Crystal & Symmetry & Functional & Remark & Highest Γ-point phonon frequency [cm-1] \\
\hline
monoclinic TiNiNa2O4 & P2/m & r2SCAN & without LO-TO splitting & 617 \\